First-principles data

| compound | space group | system | functional | result |
|---|---|---|---|---|
| molybdenum(IV) oxide | - | (100) surface slab, about 9 Å thick, with Se for the outermost O | PW91 | electronic density of states near the Fermi level (within about 0.2 eV) 0.416 states/eV per atom; spin polarisation in the vicinity of the Fermi level 0.47 %; max. atomic spin moment m$_{s}$ 1.548 μB |
| rutile vanadium(IV) oxide(100) surface | - | 11.3 Å film | r2SCAN | electronic density of states near the Fermi level (within about 0.2 eV) 0.618 states/eV per atom |
| Au3 In1 | - | (100) surface slab, about 7 Å thick, with Li for the outermost Au | PBEsol | electronic density of states near the Fermi level (within about 0.2 eV) 0.493 states/eV per atom |
| orthorhombic C3 Ta2 V1(001) surface | Immm, no. 71 | 18.6 Å film | r2SCAN | electronic density of states near the Fermi level (within about 0.2 eV) 0.486 states/eV per atom |
| rhombohedral C3 Hf2 N1 Zr2(11$\bar{2}$0) surface | R$\bar{3}$m, no. 166 | 8.2 Å film | PBEsol | electronic density of states near the Fermi level (within about 0.2 eV) 0.277 states/eV per atom |
| niobium(III) nitride | - | (10$\bar{1}$0) surface slab, about 8 Å thick, with Ta for the outermost Nb | r2SCAN+SOC | electronic density of states near the Fermi level (within about 0.2 eV) 0.455 states/eV per atom |
| rhombohedral C1 N1 Ti2(11$\bar{2}$0) surface | R$\bar{3}$m, no. 166 | 7.5 Å film | PBEsol | electronic density of states near the Fermi level (within about 0.2 eV) 0.337 states/eV per atom |
| anti-rutile dititanium nitride | - | - | r2SCAN | electronic density of states near the Fermi level (within about 0.2 eV) 0.453 states/eV per atom |